DFT results

Fe3GaSi2 [P6/mmm], neutral Ga-on-Si antisite, 36-atom cell
functional: HSE06
density of states within about 0.4 eV of the Fermi energy: 0.247 states/eV per atom
degree of spin polarisation around E_F: -29.22 %
net μ_spin per cell: 38.11 μB
maximum site-projected spin moment: 2.472 μB